Simulation summary

Crystal & Space group & System & Theory & Remark & Result \\
\hline
sinoite (Si2N2O) & - & Mo_i, minimum-energy geometry along the jump path & r2SCAN meta-GGA & a rival form or path lies close; the supercell may bias an open shell's anisotropy; not checked against measurements & lowest principal value of the elastic dipole tensor for q = +2, EF = E_VBM (positive = expansive) -7.9 eV; median eigenvalue of Pij for q = +2 and EF = Ev (positive = lattice expansion) -2.3 eV; largest principal elastic dipole component, q = +2, Fermi level referenced to and set at the VBM (positive sign for lattice dilation) 3.4 eV \\
4H-SiC & - & Ti_Si–O_i complex, 4H polytype, charge +1, spin 1/2, on the quasi-cubic site of Si, about Cs symmetry, nucleus: Ti with 1 O at 1.93 Å and 5 C at 1.97 to 2.83 Å, part of the defect, 2.35 Å from the atom with the most spin & DD-PBE0 on HSE06 geometries & not checked against measurements & ⁴⁷Ti quadrupolar coupling constant 64.3 MHz \\
the product complex of the gas-phase silylation Rh(EtCp)(cod) + SiH4 → Rh(SiH3)(cod) + EtCpH & - & singlet; EtCpH: 1-ethylcyclopentadiene, cod: 1,5-cyclooctadiene & ωB97M-V//ωB97X-D3(BJ) & not checked against measurements & ΔH_298 with respect to the isolated reactants 33.7 kJ/mol \\
encounter complex for gas-phase conversion of AlH(C2H5)(CH3) and Zn(C2H5)2 into AlH(C2H5)2 and Zn(C2H5)(CH3) by ligand exchange & - & total electron spin 0 & PW6B95-D3(BJ)//ωB97X-D3(BJ) & not checked against measurements & ΔH_298 with respect to the isolated reactants -95.6 kJ/mol \\
glassy TiSi2O6 & - & one N2 molecule, at one cell's bottleneck, in a ring of 3 Ti, 3 Si and 6 O atoms, centred 2.08 Å from the nearest atom of the undisturbed glass, closest contact N to O 2.59 Å, at the transition state & r2SCAN+rVV10 & a learned potential made the glass & guest harm. vib. freq. (highest, glass fixed) 2480 cm-1; harmonic vibrational frequency of the guest's 2nd highest mode with the glass atoms frozen 280 cm-1; 3rd highest harmonic vibrational wavenumber of the guest in the rigid glass 260 cm-1; 4th highest harmonic frequency from the guest-only partial Hessian 210 cm-1; 5th highest harmonic frequency from the guest-only partial Hessian 200 cm-1 \\
FE Hf0.5Zr0.5O2(001) (Pca2_1) between Si-terminated CoSi2(001) plates with no voltage across them & - & 8 cation planes thick, ordered alloy, fluorite-type CoSi2 strained to fit the film, abrupt single-domain model, polarization counted from cubic fluorite, with 1/2 N added for each outermost cation at its top interface, at the top electrode & r2SCAN+rVV10 & this method missed its lab check; the electrode is strained by up to 5.1%; includes any change in the interface's bonding & electron barrier with polarization pointing away from the electrode minus that with it pointing toward the electrode 0.21 eV; effective interfacial screening length 0.017 angstrom \\
B1 N1 & F-43m & C_N–V_N complex, charge -1, spin 1/2, about Cs symmetry, nucleus: B with 3 N at 1.53 to 1.64 Å, 2.62 Å from the atom with the most spin, mean of 2 alike & DD-PBE0 on HSE06 geometries & - & ¹¹B isotropic HFCC 109 MHz; dipolar hyperfine coupling T of ¹¹B (A∥ = a_iso + 2T) 12.2 MHz; nuclear quadrupole coupling constant of ¹¹B -0.69 MHz; Voronoi spin population of the atom 0.165 electrons \\
SiO2(101) (α-cristobalite, 4.9 single silanols/nm²) & - & band of the Si-O stretch of O bonded to Si and Zn (one mode per cell) at the reacting site after the step Zn-O-H* + HfCl4 → Zn-O-HfCl3* + HCl (earlier: ZnMe2 binds at O-H and loses Me as CH4, then H2O replaces the grafted group's Me with OH, releasing CH4), cell covering 1.6 square nanometres & DFT (PBEsol) & the product may have lower forms & mean bond length ⟨r⟩ of the stretching bonds 1.596 angstrom \\
Al1 N1 & - & Hf_Al–V_N complex, net spin moment: 1 μB for charge -1, 0 μB for charge -2 & HSE06 hybrid DFT & such values missed their lab check & free-to-bound emission linewidth at 0 K (hole capture in charge state -2) 0.50 eV \\
ScCp2Cl adsorbed on Al/Sc-terminated Al3Sc(111) precovered with 3.4 CH3CH(CH2)CH3 per nm² & - & 2.03 nm² of surface per periodic cell & RPBE//rev-vdW-DF2 & the same calculation in rev-vdW-DF2 missed its lab check on clean surfaces & Ead (negative = bound) 1.35 eV \\
Lu on Mo's site in free-standing monolayer 2H-MoS2 & - & - & rev-vdW-DF2 & not checked against measurements & formation energy for charge state q = 0, with μ_Lu from hexagonal close-packed Lu and μ_Mo from body-centered cubic Mo 0.97 eV \\
gas-phase dissociative ionization e⁻ + YEt2(NH2) → YEt2⁺ + NH2 + 2 e⁻ & - & - & B2GP-PLYP-D3(BJ)//ωB97X-D3(BJ) & not checked against measurements & reaction threshold energy from thermochemistry at 0 K 9.40 eV \\
Ge & - & S_Ge–V_Ge complex, at the measured lattice, charge -1, spin 1/2, about Cs symmetry, nucleus: Ge with 4 Ge at 2.45 to 2.46 Å, 4.33 Å from the atom with the most spin, mean of 2 alike & DD-PBE0 on HSE06 geometries & probably depends on the cell's size; sensitive to the k-mesh & Voronoi spin population of the atom 0.016 electrons \\
adsorbate-free Co (0001) facet & - & C atom (bonded to H, C and N; one of 2 alike) of intact adsorbed 1,3-dimethylimidazol-2-ylidene, at a coverage of 1.19/nm² & r2SCAN ΔSCF on r2SCAN+rVV10 geometries & not checked against measurements & initial-state part of the C 1s shift (relative to C bonded to H, C and N in gaseous IMe, after adding the adsorbate-free surface's work function) 2.06 eV \\
oxygen interstitial close to the amorphous Al2O3/amorphous In3GaZn2O8 interface & - & depth 2.6 Å in amorphous In3GaZn2O8 measured from interface 2, bonds to 1 O and 1 Zn in the +1 charge state and to 1 Ga, 1 In and 1 Zn in the -2 state & HSE06 hybrid DFT & one site in one model; not converged with the cell's size; its depth differs with its charge; this method missed its lab check & defect effective U parameter centered on charge state 0 0.54 eV \\
bixbyite In2O3 & Ia-3 & Mg on In's site next to Zr on In's site, in its lowest form at each charge & r2SCAN meta-GGA & not checked against measurements & defect relaxation volume for q = 0 -5.5 Å^3; lower bound over defect orientations of the formation energy change per unit tensile biaxial strain in the (001) plane, defect charge 0 52 meV/%; largest (most positive or least negative) strain derivative of the formation energy among defect orientations, (001) biaxial tension, q = 0 63 meV/%; strain derivative of the defect formation energy for uniaxial stress along [110] (tensile strain positive), charge state 0, minimum over defect orientations 13 meV/%; rate of change of the formation energy with uniaxial-stress tensile strain along [110], q = 0, highest value over orientations 25 meV/% \\